Calculated properties

## β-Ga2O3 (C2/m) with Ta on 4.17% of the Ga sites (1.6×10²¹ cm⁻³), periodic array of neutral dopants, site beside 6 O, at the undoped r2SCAN lattice, site symmetry m, no spin-orbit coupling
LAK on r2SCAN geometries results
remark: the same calculation in HSE06 missed its lab check
optical mass for E ∥ a in the rigid-band model of the undoped crystal at matched electron density: 0.498 m_e
b-axis optical mass m*_opt (undoped host, rigid bands, same electron concentration): 0.478 m_e
optical mass m*_opt normal to the ab plane (undoped host, rigid bands, same electron concentration): 0.475 m_e